Computed values

W₂GeSiO₈ (space group No. 47) was studied in DFT (PBE), where its electronic density of states near the Fermi level (within about 0.4 eV) equals 0.326 states/eV per atom.

Within DFT (PBEsol), hafnia (space group No. 12) is found to have a calculated energy band gap of 5.00 eV. When HfO2 (phase not stated) is measured, the band gap is 5.6 eV.

Within DFT (PBEsol), VCuI₂H (space group No. 10) is found to have a volumetric mass density of 5.994 g cm⁻³, an average distance from each atom to its closest neighbor of 2.356 angstrom, a lattice parameter a of 3.712 angstrom, a cell length b of 3.711 angstrom, a c lattice constant of 7.577 angstrom and an interaxial angle β in the conventional cell of 101.4 deg.

Li₂TaNbO₆ (space group No. 38) was studied in rSCAN (remark: doubtful: it includes the strain energy of another functional's geometry), where its formation energy equals -2.71 eV/atom.

ScNbC₂ (space group No. 123) was studied in MACE-MPA-0 (machine-learned potential) (remark: without LO-TO splitting), where its top zone-centre optical mode equals 623 1/cm.

Al₂Ga₆Te₃Se₃S₂ (space group No. 6) (P = 4.5 GPa) was studied in r2SCAN+D3(BJ), where its directional harmonic mean hole mass ⟨1/mh*⟩⁻¹ equals 0.296 m_0.

Within PBEsol+D3(BJ), HgZn₂SeTe₂ (space group No. 156) is found to have a volume per atom of 27.7 Å3/atom.

Within SevenNet-0 (machine-learned potential), HfNbO₄ (space group No. 88) is found to have a formation energy of -2.91 eV/atom.

Within DFT (r2SCAN), HfTi₅C₃N₃ (space group No. 8) ((100) biaxial strain, ε∥ = +3.6%, ε⊥ = 0) is found to have an average distance from each atom to its closest neighbor of 2.141 angstrom, a shortest N nearest-neighbour distance of 2.102 angstrom and a longest N–X distance (X = first-shell neighbor) of 2.276 angstrom.

VNbO₅ (space group No. 6) (ε_biax = -0.8% in the (001) plane) was studied in DFT (PBEsol), where its longest Nb–X distance (X = first-shell neighbor) equals 2.099 angstrom and its lattice strain Δd/d0 of the (001) planes equals 0.174 %.

L10 TiGa was studied in DFT (PBEsol), where its formation energy equals -0.53 eV/atom.

Within DFT (PBE), CrGeO4 (space group Cmmm) is found to have a net spin moment of 0.33 μB/atom.